Computed values

- GeS, sheet, -0.8% uniaxial strain in its plane, at right angles to a shortest lattice vector: DFT (PBEsol) (remark: doubtful) length of lattice vector b 3.977 angstrom
- AgCu3O2 in Cmce, +1% uniaxial strain along [100]: DFT (PBEsol) (remark: doubtful) length of lattice vector b 6.808 angstrom, unit cell dimension c 8.441 angstrom